With r²SCAN+rVV10, we obtain for a surface Ru atom (bonded to 6 Al and 4 Ru, and to 2 C and Ru of the adsorbate; 0.2 Å above the adsorbate-free surface's top heavy atom) beside reacted Ru(EtCp)2 (split into C14H17Ru (on Al and Ru) and H (on Ru)) on clean RuAl(110) slab (coverage 1.00 per nm²) (remark: other products may be lower) a shortest Ru-Al bond distance of 2.58 Å, a length of the longest ruthenium–aluminum bond of 2.75 Å, a shortest Ru–Ru bond length of 2.96 Å, a longest Ru-Ru bond distance of 3.14 Å, a minimum Ru–C bond distance to the adsorbed species of 2.12 Å and a largest Ru(surface)–C(adsorbate) bond distance of 2.33 Å.